Computed values

[r2SCAN-D4/SMD//B3LYP-D4] breaking of the Si-Ge bond in a cluster model of SiGe, SiH(OH)2-GeH3, on reaction with F⁻ in the aqueous phase, 3 further explicit waters, etchant at 1 mol/L, associative path (remark: this method missed its lab check): G(reactant complex) − G(separated reactants) at 25 °C = 5.2 kJ/mol, relative Gibbs energy of TS1 (Si-F formation, 25 °C, separated reactants taken as zero) = 36.3 kJ/mol, ΔG of the first intermediate (adduct) vs. separated reactants at 25 °C = 28.4 kJ/mol, Gibbs free energy of the second intermediate (bond cleaved, new group on the central atom) relative to the separated reactants at 25 °C = -6.8 kJ/mol, ΔG‡ for H transfer via TS3 measured from the separated reactants at 25 °C = -5.3 kJ/mol, product-complex free energy at 25 °C, referenced to the free reactants = -74.2 kJ/mol
[PBE0-D3(BJ)/SMD//B3LYP-D4] Si-O cleavage by aqueous HF/CH3COOH in a SiF3-OSiH3 cluster representing SiO2, 3 further explicit waters, etchant at 1 mol/L, its parts already together, associative path (remark: this method missed its lab check): G(reactant complex) − G(separated reactants) at 25 °C = 27.2 kJ/mol, Gibbs energy of activation for TS1 measured from the separated reactants (Si-F formation and H transfer, 25 °C) = 30.9 kJ/mol, ΔG of the first intermediate (adduct) vs. separated reactants at 25 °C = 1.8 kJ/mol, relative free energy ΔG of transition state 2 (Si–O bond making accompanied by 2 H transfers) at 25 °C with the separated reactants taken as zero = 20.6 kJ/mol, Gibbs free energy of the second intermediate (adduct) relative to the separated reactants at 25 °C = 2.2 kJ/mol, Gibbs free energy of TS3 (Si-O bond cleavage) relative to the separated reactants at 25 °C = 24.5 kJ/mol